Within PBEsol, Ti4Al3 in P63/m is found to have a bulk modulus of 119 GPa. Within PET-OMAD-S (machine-learned potential), Sr4In2Au6SnGe7 in I-42m is found to have a bulk modulus of 71 GPa. HfZrTi2As2 in Cmcm was studied in PBEsol, where its bulk modulus equals 152 GPa. La7LuSi8O28 in P1 was studied in PBEsol, where its bulk modulus equals 117 GPa. Cu3SbTe3Se in Cm was studied in PET-OMAD-S (machine-learned potential), where its bulk modulus equals 58 GPa. Within SevenNet-l3i5 (machine-learned potential), Sr8RuIrO12 in R-3 is found to have a bulk modulus of 92 GPa. Sb4STe5 in Cm was studied in SevenNet-0+D3(BJ) (machine-learned potential), where its bulk modulus equals 41 GPa. Within MACE-MPA-0 (machine-learned potential), Ti2Fe3Pt4 in C2/m is found to have a bulk modulus of 190 GPa. ZrInSn2 in P4/mmm was studied in PBEsol, where its bulk modulus equals 80 GPa. Within PET-OMat-S (machine-learned potential), AgMnSe2 in R3m (remark: not the ground state) is found to have a bulk modulus of 57 GPa. Ti3TaIn2C2 in P3m1 was studied in MACE-MPA-0 (machine-learned potential), where its bulk modulus equals 146 GPa. Within SevenNet-l3i5 (machine-learned potential), YZrTiNi9 in R3m is found to have a bulk modulus of 173 GPa. Within r2SCAN, Sc6RuIr4 in Immm is found to have a bulk modulus of 144 GPa. Within LDA, CsRbAu2S4 in P4/m is found to have a bulk modulus of 34 GPa. YRh4Ge2 in P42/mnm was studied in PET-OMAD-S (machine-learned potential), where its bulk modulus equals 177 GPa. Within HSE06, TiGeO4 in I41/a is found to have a bulk modulus of 207 GPa. Within PBEsol, Zr4SiGe7 in Cm is found to have a bulk modulus of 121 GPa. Ru2Ni3Al5 in Cmmm was studied in MACE-MPA-0 (machine-learned potential), where its bulk modulus equals 183 GPa. AgZnCdAlS4 in I-4 was studied in r2SCAN, where its bulk modulus equals 70 GPa. TiTaMoCo in F-43m was studied in SevenNet-0 (machine-learned potential), where its bulk modulus equals 217 GPa. CsNa2H2F in Immm was studied in PBEsol, where its bulk modulus equals 22 GPa. BaNb2O6 (barium metaniobate) in Pbam was studied in PBEsol, where its bulk modulus equals 126 GPa. Ga2Te5 in C2/m was studied in PET-OMAD-S+D3(BJ) (machine-learned potential), where its bulk modulus equals 34 GPa. InSn3Se4 in P4/mmm was studied in PET-OMat-S (machine-learned potential), where its bulk modulus equals 46 GPa.